At the r²SCAN+rVV10 level, half-Heusler MgNiSb shows a shear modulus of 52 GPa and a tensile modulus of 132 GPa.
According to r2SCAN meta-GGA, a neutral nitrogen vacancy (VN) in Ca₅Si₂N₆ (C2/m) (N-rich regime) has a formation energy E_f of 4.0 eV.
At the HSE06 hybrid DFT level, BaPbCl2F2 (P4mm) shows a formation enthalpy of -2.6 eV/atom.
According to r²SCAN+rVV10, C₄H₆O₂N₄ (Cmcm) has a formation enthalpy of -0.4 eV/atom.